compound; system; method; remark; result
bare (101)-oriented anatase TiO2 substrate; ordered monolayer of the phosphonic acid C12H24F3O3P (R-PO(OH)2 → RPO3H* + H*, R = 12,12,12-trifluorododecyl, H* on a surface anion), 2.58 molecules per nm², 1 per cell; rev-vdW-DF2; -; "number of gauche defects in the tails 0 per cell; average number of molecule–surface bonds 2 per molecule; mean bond length between adsorbate O and surface Ti 2.01 angstrom"
clean (110) facet of RuAl; ordered monolayer of the amine C10H6F17N (R-NH2 → RNH2*, R = 1H,1H,2H,2H-perfluorodecyl), 2.66 molecules per nm², 1 per cell; rev-vdW-DF2; r2SCAN+rVV10's magnetism here may be an artefact; "number of gauche defects in the tails 0 per cell; average number of molecule–surface bonds 1 per molecule; N–Ru adsorption bond length (N of the molecule, Ru of the surface) 2.24 angstrom"
bare rutile SnO2(110); ordered monolayer of the sulfonic acid C12H26O3S (R-SO3H → RSO3* + H*, R = dodecyl, H* on a surface anion), 2.33 molecules per nm², 1 per cell; rev-vdW-DF2; sensitive to the slab's thickness; "number of gauche defects in the tails 0 per cell; average number of molecule–surface bonds 2 per molecule; mean bond length between adsorbate O and surface Sn 2.17 angstrom"